r²SCAN+D3(BJ) gives MgZnSSe [R3m] (biaxially strained by +3% in the (10-10) plane) a mean electronic relative permittivity of 4.939 and a long-wavelength refractive index (mean over directions) of 2.222.

RS-DDH gives CaSb2S4 [R-3m] a computed band gap of 1.39 eV.

r²SCAN+SOC predicts that Mo2Si [P4/nmm] has a density of states within about 0.2 eV of the Fermi level of 0.681 states/eV per atom.

r2SCAN gives Mg2SiO4 [P-3m1] (+2% biaxial strain in the (0001) plane) a lattice constant a of 6.058 Å, a lattice constant c of 4.743 Å, a density of 3.099 g/cm³, a mean distance to the nearest neighbour of 1.777 Å, a shortest distance from O to its first shell of neighbours of 1.616 Å and a longest distance from O to its first shell of neighbours of 1.658 Å. Experiment gives unstrained Mg2SiO4 (forsterite, Pnma) a density of 3.224 g/cm³ (single crystal, 298 K).

PBEsol predicts that Ti3AlC2N2 [P3m1] has a density of 4.149 g/cm³, a mean distance to the nearest neighbour of 2.018 Å, a lattice constant a of 3.494 Å, a lattice constant c of 8.425 Å and a mean distance from the Ti site to its 4 nearest neighbours of 2.041 Å.

G0W0+BSE predicts that AlGa2N3 [Imm2] has a refractive index at 589 nm with excitons of 2.291.

rVV10 gives AgMg4Zn [Cmmm] (remark: doubtful: the cell and its end members may not have kept one structure) an energy of mixing from AgZn5 and AgMg5 in the P-62m structure of -36.36 meV/atom.

LDA predicts that Sb3GaS4Te2 [Cm] has an energy of formation of -0.12 eV per atom.